DFT results

compound & space group & system & functional & remark & result \\
\hline
stibnite Sb2S3 & Pnma & - & rev-vdW-DF2 & - & hole eff. mass (directional harmonic avg.) 0.910 m_0 \\
AsSe$_{2}$ & C2, No. 5 & - & r²SCAN+D3(BJ) & - & hole eff. mass (directional harmonic avg.) 0.467 m_0 \\
SrI$_{2}$ (strontium iodide) & R$\bar{3}$m, No. 166 & nanosheet, 2L & r²SCAN+D4 & - & hole eff. mass (directional harmonic avg.) 3.615 m_0 \\
Al$_{3}$Ga$_{3}$S$_{6}$TeSe$_{2}$ & Cm, No. 8 & - & PBEsol & - & hole eff. mass (directional harmonic avg.) 0.709 m_0; AlGaS$_{2}$Se–AlGaS$_{2}$Te mixing energy (Cm endmembers as reference) 1.26 meV/atom \\
Hg$_{2}$SeS & P2$_{1}$/m, No. 11 & - & PBEsol+D3 & doubtful & hole eff. mass (directional harmonic avg.) 0.692 m_0 \\
Ag2CdSiS2Se2 & Fmm2 & - & r²SCAN & - & hole eff. mass (directional harmonic avg.) 0.718 m_0 \\
ZrSHCl & R3m, No. 160 & - & GLLB-SC & - & hole eff. mass (directional harmonic avg.) 0.907 m_0 \\
Sr$_{2}$PdO$_{4}$ & Pbam, No. 55 & - & PBEsol & doubtful & hole eff. mass (directional harmonic avg.) 1.592 m_0 \\
As$_{2}$Se$_{3}$ (arsenic triselenide) & P$\bar{3}$m1, No. 164 & - & rVV10 & - & hole eff. mass (directional harmonic avg.) 0.382 m_0 \\
HfTeSe$_{4}$ & C2/m, No. 12 & nanosheet, 2L & HSE06+D3 & - & hole eff. mass (directional harmonic avg.) 0.230 m_0 \\
AuAlSeS & Cm, No. 8 & - & HISS & doubtful & hole eff. mass (directional harmonic avg.) 0.546 m_0 \\
RbSrCl3 (rubidium strontium chloride) & #62 & - & HISS & doubtful & hole eff. mass (directional harmonic avg.) 1.687 m_0 \\
Ti$_{2}$RuNiSb$_{2}$ & I$\bar{4}$2d, No. 122 & - & TASK & - & hole eff. mass (directional harmonic avg.) 0.647 m_0 \\
BiSb7S12 & Pm & - & TPSS & - & hole eff. mass (directional harmonic avg.) 0.967 m_0 \\
ScPS$_{4}$ (scandium thiophosphate) & P$\bar{1}$, No. 2 & nanosheet, 2L & r²SCAN+D3(BJ) & - & hole eff. mass (directional harmonic avg.) 1.673 m_0 \\
Ba4SbTe2Cl & I4/mmm & - & r²SCAN+D3(BJ)-ATM & - & hole eff. mass (directional harmonic avg.) 0.396 m_0 \\